Simulation summary

With PBEsol, we obtain for Mg3Sc2Fe [P4/mmm, #123] a minimum optical phonon frequency ω_min at the Γ point (imaginary modes negative) of 98.60 cm⁻¹.
With HSE06, we obtain for Zn3Zr2TiN6 [C2/m] an average electron effective mass of 0.60 m₀.
Calculations on Zr6BSi2 [P-62m, #189] with HSE06 (remark: doubtful: it includes the strain energy of another functional's geometry) yield a formation energy of -0.70 eV per atom.
Calculations on β-arsenic tritelluride [R-3m, #166] (+1.6% biaxial strain in the (0001) plane) with PET-OMAD-S+D3(BJ) (machine-learned potential) yield an energy difference ΔE with respect to the unstrained lattice of 2.185 meV per atom and an average in-plane stress (tensile positive) of 0.755 GPa.